Crystal	Symmetry	System	Method	Remark	Result
first intermediate in the aqueous cleavage of the Si-H bond of SiH(GeH3)2-H (a cluster model of SiGe) by OH⁻	-	3 further explicit waters, etchant at 1 mol/L, associative path; at this point: adduct	B3LYP-D4/C-PCM	-	length of the Si–H bond to the leaving group 1.490 Å; Si–O bond distance (new bond) 1.818 Å; angle θ between the newly formed bond and the bond to the leaving group (LG) 95 °
amorphous InGaZnO4 (cooled at 270 K/ps)	-	O atom (neighbours Ga at 1.84 Å (which has 5 O), Zn at 1.92 Å (4 O), In at 2.10 Å (5 O)), defect-free, quenched sample 3, 1 eV broadening, energy scale calibrated to ZnO's measured peak	r2SCAN with half a core hole	not checked against measurements; a learned potential made the glass	O K-edge XANES peak height (absolute cross section, peak 1 of 3) 1.28 Mb; O K-edge absorption cross section at the 2nd of 3 peaks 0.72 Mb; oxygen K-edge X-ray absorption cross section at peak 3 of 3 0.51 Mb
amorphous In-Ga-Zn oxide (In:Ga:Zn = 3:1:2)	-	O atom (neighbours Zn at 1.95 Å (which has 4 O), Zn at 2.06 Å (4 O), In at 2.19 Å (5 O), In at 2.23 Å (6 O); 2.4 Å from the defect) at interstitial H (charge 0; as H on metal; nearest metals Zn at 1.8 Å, In at 2.3 Å, In at 2.8 Å, Zn at 3.0 Å and Ga at 3.1 Å)	HSE06 on r2SCAN geometries	a learned potential made the glass; the structure isn't a minimum in HSE06; this form is never the stable one in HSE06	integrated s spin density within the atom's PAW sphere 0.006 electrons; p-electron spin moment of the atom within its PAW sphere 0.068 electrons
monoclinic ScAl₇N₈	#8	Fe_{Sc} defect, an ordered alloy	HSE06	-	d_min(Fe–N), q = +2 1.83 Å; off-center displacement of Fe (charge state +2) 0.03 Å; d_min(Fe–N), q = +1 1.88 Å; off-center displacement of Fe (charge state +1) 0.04 Å; d_min(Fe–N), q = 0 1.95 Å; off-center displacement of Fe (charge state 0) 0.05 Å
perovskite GdScO3	-	(001) film at +2% biaxial strain, space group P21/m, pseudocubic axes a ≤ b, single domain at 0 K and fixed strain	PBEsol	not checked against measurements	ΔD/(ε0 ΔE) normal to the film between E = ±1 MV/cm 22.4; change in out-of-plane polarization from 0 to 1 MV/cm 1.90 μC/cm2; energy stored per unit volume at a through-thickness field of 1 MV/cm 0.94 J/cm³
gas-phase reaction Ga(iPr-fmd)3 → Ga(iPr-fmd)2 + iPr-fmd	-	iPr-fmd: N,N'-diisopropylformamidinato	PBE0-D3(BJ)	not checked against measurements	bond dissociation enthalpy (BDE) at 298 K 349.1 kJ/mol; molar reaction entropy Δ_rS_m at 298 K and 1 bar 248 J/(mol K)
gaseous CH2FCN	-	name: fluoroacetonitrile	ωB97X-D3(BJ)	-	C–F bond length 1.377 Å; C–H bond length 1.093 Å; internuclear separation R(C–C) 1.472 Å; C–N bond length 1.147 Å
Mo(110) with adsorbed NHNH	-	-	RPBE//rev-vdW-DF2	the same calculation in rev-vdW-DF2 missed its lab check on binding energies	adsorption Gibbs free energy ΔG_ads(T, p) at T = 200 °C and p = 10 Pa, harmonic approximation -1.46 eV; adsorption Gibbs free energy ΔG_ads(T, p) at T = 300 °C and p = 10 Pa, harmonic approximation -1.20 eV; adsorption Gibbs free energy ΔG_ads(T, p) at T = 400 °C and p = 10 Pa, harmonic approximation -0.94 eV
a-InGaZnO (In:Ga:Zn = 2:1:1)	-	O atom (bonded to 3 In and 1 Ga at 2.07 to 2.21 Å), defect-free, quenched sample 4	r2SCAN with semicore states	such values missed their lab check; a learned potential made the glass	nuclear quadrupole coupling constant C_Q of ¹⁷O 2.86 MHz
baddeleyite-type hafnium oxide	-	nearest-neighbor Nb_{Hf}–Va_{O} pair, on the O site with 4 Hf neighbours at a mean 2.20 Å, net spin 0 μB at charge +1 and 1 μB at charge 0	HISS	-	total mass-weighted distortion ΔQ (+1/0) 1.82 amu^½ Å; max. atomic displacement, +1/0 0.10 Å
amorphous In-Ga-Zn oxide (In:Ga:Zn = 2:1:2)	-	Ga atom (bonded to 4 O at 1.81 to 1.89 Å), defect-free, quenched sample 4	r²SCAN	such values missed their lab check; a learned potential made the glass	⁷¹Ga quadrupole coupling constant (C_Q) -7.9 MHz; η (EFG) 0.58
α-germanium telluride	#160	Siᵢ defect	DD-RSH-CAM	a lower state may be missing; spin-orbit coupling matters here, and is left out; may be too deep; a charge may not be stable; the guest may have taken a host atom's site; this method missed its lab check	(+/2+) charge transition level above the VBM 0.15 eV; (+/2+) charge transition level below the CBM 0.40 eV
gaseous GeCl2Br2⁺	-	doublet, cation of: dibromodichlorogermane	ωB97X-D3(BJ)	-	vibrational zero-point energy 0.135 eV; harmonic frequency of the softest vibrational mode 83 1/cm; highest harmonic frequency 539 1/cm
amorphous In-Ga-Zn oxide (In:Ga:Zn = 1:1:4)	-	Zn atom (bonded to 4 O; 3.80 Å from the defect) at an O vacancy holding one H (charge -1; as H on metal; the missing O was bonded to 1 In, 1 Ga and 2 Zn; nearest metals Zn at 1.6 Å, In at 1.6 Å, Zn at 2.1 Å, Zn at 2.4 Å and Ga at 2.9 Å)	r²SCAN	such values missed their lab check; a learned potential made the glass; it may ionize in a larger cell; metals trap two of the electrons, and in HSE06 such forms are almost never as stable as charge +1	C_Q(⁶⁷Zn) 19.1 MHz; η (EFG) 0.88
polar orthorhombic zirconia	-	Pdᵢ defect	DD-RSH-CAM	a further charge may be stable; a lower state may be missing; this method missed its lab check	highest stable charge state 4 e; lowest stable defect charge state 0.00 e
α-cristobalite SiO₂(101) surface with 4.9 single silanols/nm²	-	etch step (*O)SiF3 + MeOH(g) → *OH + SiF3(OCH3)(g) (MeOH breaking the last Si-O back bond; once the site has reacted with 2 HF), 1.63 nm² cell	RPBE//r2SCAN+rVV10	r2SCAN+rVV10 missed its lab check on barriers; a higher saddle may lie on the way; the saddle covers only a later part of the step	activation barrier relative to the adsorbed reactants 2.01 eV; transition state energy ETS referenced to the free reactants 1.70 eV
the reactant complex of the gas-phase ligand exchange RhCl(CO)2 + Al(N(CH3)2)3 → Rh(N(CH3)2)(CO)2 + Al(N(CH3)2)2Cl	-	singlet	ωB97X-D3(BJ)	-	Al–Cl distance (bond formed in the reaction) 4.06 Å; aluminum-chlorine bond order from Mayer analysis for the bond that the reaction forms 0.00
hydroxylated α-Al₂O₃(0001) with a bridging OH density of 15.3 nm⁻²	-	band of the O-H stretch of weakly hydrogen-bonded OH bonded to two Al (the lower in wavenumber of 2 such; one mode per cell) at the reacting site after the step O-H* + SiMe2(NMe2)2 → O-SiMe2(NMe2)* + HNMe2, 1.4 nm² cell	r2SCAN+rVV10	such values missed their lab check in r2SCAN+rVV10; the product may have lower forms; rough for a hydrogen-bonded group	0→1 transition wavenumber (Morse oscillator estimate) 3667 1/cm
pair of bare W(110) and, as its reference, amorphous SiO₂ with 4.1 OH/nm²	-	initial uptake of (cyclopentadienyl)tris(dimethylamido)hafnium after the inhibitor benzenethiol (100 Pa; a layer with a one-molecule gap in each cell wherever it stays), precursor at 10 Pa	transition-state theory on optB88-vdW//r2SCAN+rVV10 (no better than guessing on published processes)	r2SCAN+rVV10 missed its lab check on sticking probabilities; first steps on ideal surfaces, not a film's selectivity; one patch of a glass that a learned potential made; the slab has a lower form; this approach missed its lab check on selectivity; uptake on W(110) may be too high	base-10 logarithm of the uptake rate on W(110) relative to SiO₂ at 150 °C -0.2; base-10 logarithm of the uptake rate on W(110) relative to SiO₂ at 250 °C -1.9; base-10 logarithm of the uptake rate on W(110) relative to SiO₂ at 350 °C -3.3
gaseous GeCl3(OtBu)	-	name: (tert-butoxy)trichlorogermane	binary-encounter-Bethe (BEB) theory on Hartree-Fock orbitals with an ωB97M-V threshold	not checked against measurements	rate coefficient for ionization by electron impact (Maxwell–Boltzmann distribution, k_BT_e = 2 eV) 2.4e-16 m³/s; rate coefficient for ionization by electron impact (Maxwell–Boltzmann distribution, k_BT_e = 3 eV) 2.7e-15 m³/s; rate coefficient for ionization by electron impact (Maxwell–Boltzmann distribution, k_BT_e = 5 eV) 2.2e-14 m³/s; rate coefficient for ionization by electron impact (Maxwell–Boltzmann distribution, k_BT_e = 10 eV) 1.4e-13 m³/s
ferroelectric o-phase (Pca21) HfO₂ (001) layer between two grounded W (110) contacts	-	4 cation planes thick, bcc W strained to fit the film, abrupt single-domain model, polarization counted from cubic fluorite, planes counted from the interface that the polarization points away from	r2SCAN+rVV10	not checked against measurements	out-of-plane polar shift between the cation and anion sublattices at cation layer 2 0.31 Å; out-of-plane polar shift between the cation and anion sublattices at cation layer 3 0.32 Å
free pair of neutral titanium and cesium atoms	-	lowest electronic state found, spin-unrestricted	scalar-relativistic MP2	unlike r2SCAN's	net number of unpaired spins at a separation of 0.4 Å 3; net number of unpaired spins at a separation of 1.5 Å 3; net number of unpaired spins at a separation of 1.6 Å 5
2H-MoTe2 (P63/mmc) with Re on 4.17% of the Mo sites (5.4×10²⁰ cm⁻³)	-	bulk layered crystal, periodic array of neutral dopants, at the undoped r2SCAN+rVV10 lattice, site symmetry mm2, no spin-orbit coupling	LAK on r2SCAN+rVV10 geometries	not checked against measurements; another form is close in energy, and other methods may prefer it	electron–dopant scattering potential (rms matrix element × cell volume) for states 0.59 Å⁻¹ apart and 0.02 eV from the band edge 42 eV Å³
wurtzite Al0.83Sc0.17N with Gd on 12.5% of the cation sites	-	stress-free, one quasi-random Al34Sc8Gd6N48 cell	LDA	-	static dielectric constant in the c-plane, strain-clamped 10.14; static dielectric constant along c at fixed strain 13.53